With RPBE on r2SCAN geometries, we obtain for dissolved Au in TiSi (Pnma) (rich limits set by the pure elements or spontaneous vacancies, ignoring other compounds) (remark: the same calculation in r2SCAN missed its lab check) an equilibrium activation energy of diffusion by Ti vacancies, from its most stable site (Ti-rich) of 8.87 eV, an equilibrium activation energy of diffusion by Si vacancies, from its most stable site (Ti-rich) of 3.84 eV, an equilibrium activation energy of diffusion by Ti vacancies, from its most stable site (Si-rich) of 4.43 eV and an equilibrium activation energy of diffusion by Si vacancies, from its most stable site (Si-rich) of 5.32 eV. With optB86b-vdW on r2SCAN geometries, we obtain for dissolved Ta in titanium diboride (TiB2) (#191) (rich limits set by the pure elements or spontaneous vacancies, ignoring other compounds) (remark: the same calculation in r2SCAN missed its lab check; may not be converged with the cell's size; this route is in doubt) an equilibrium activation energy of diffusion by Ti vacancies, from its most stable site (Ti-rich) of 12.48 eV and an equilibrium activation energy of diffusion by Ti vacancies, from its most stable site (B-rich) of 9.19 eV. With DFT (r2SCAN), we obtain for dissolved Y in dititanium nitride (Ti2N) (#136) (rich limits set by the pure elements or spontaneous vacancies, ignoring other compounds) (remark: this method missed its lab check) an equilibrium activation energy of diffusion by Ti vacancies, from its most stable site (Ti-rich) of 5.96 eV and an equilibrium activation energy of diffusion by Ti vacancies, from its most stable site (N-rich) of 3.76 eV.